First-principles data

[DFT (PBEsol)] L12 NiAu3 (remark: doubtful): density of states within about 0.2 eV of the Fermi energy = 0.614 states/eV per atom, Fermi-surface average of vF = 4.746 10⁵ m/s
[HSE06 hybrid DFT] HgGa4Sb4Te (R3m, rhombohedral): computed lowest direct bandgap = 0.489 eV, direction-averaged hole mass mh (harmonic mean) = 0.072 m₀
[optPBE-vdW] FrCdI2Cl (P4/mmm, tetragonal): cell volume per atom = 39.5 A^3/atom
[r2SCAN meta-GGA] normal spinel magnesium orthotitanate: highest Γ-point phonon frequency of the simulation cell = 782.0 cm⁻¹
[r2SCAN meta-GGA] rhombohedral lanthanum aluminate (R-3c, rhombohedral), under +1.5% shear between [1-100] and [11-20]: mean distance to the closest neighbouring atom = 2.022 Å, shortest O–X distance (X in the first shell) = 1.897 Å, maximum distance from O to its first-shell neighbors = 1.909 Å
[DFT (PBEsol)] ordered Sn0.25Ge0.75S0.5Se0.5 (R3m, rhombohedral), -0.5% (0001) biaxial strain: minimum optical phonon frequency ω_min at the Γ point (imaginary modes negative) = 53.73 cm⁻¹
[PET-OMat-S (machine-learned potential)] VW2Mo5 (I4/mmm, tetragonal): minimum optical phonon frequency ω_min at the Γ point (imaginary modes negative) = 137.1 cm⁻¹
[AM05] Y2VFeO2Se4 (C2/m, monoclinic): magnetic moment per atom = 0.26 μ_B/atom
[PBEsol+D3] NaSrP (F-43m, cubic): cell volume per atom = 27.9 A^3/atom
[DFT-LDA] ordered CdS0.5Te0.5 (Pmn21, orthorhombic), 2 GPa: minimum optical phonon frequency ω_min at the Γ point (imaginary modes negative) = 22.11 cm⁻¹
[DFT-LDA] Ti4AgZn (P4/mmm): density of states within about 0.2 eV of the Fermi energy = 0.813 states/eV per atom
[DFT (PBEsol)] In4GaAs5 (Imm2): cell volume per atom = 27.0 A^3/atom
[DFT (PBEsol)] NbRh (Pm-3m, cubic): density of states within about 0.2 eV of the Fermi energy = 1.701 states/eV per atom, Fermi-surface average of vF = 4.064 10⁵ m/s
[HSE06 hybrid DFT] FrCsPb2F6 (Fm-3m), -2.4% biaxial strain in the (111) plane: minimum optical phonon frequency ω_min at the Γ point (imaginary modes negative) = -75.65 cm⁻¹
[r2SCAN meta-GGA] indium phosphide (InP) (Cmc21, orthorhombic): cell length a = 4.171 Å, unit-cell parameter b = 7.219 Å, c = 6.845 Å, calculated density = 4.699 g/cm3, mean distance to the closest neighbouring atom = 2.556 Å, P–neighbour distance averaged over the 4 closest atoms = 2.558 Å; vs experiment: InP (cubic, F-43m): density = 4.79 g/cm³
[DFT-LDA] MgIr2In (P4/mmm): cell volume per atom = 15.3 A^3/atom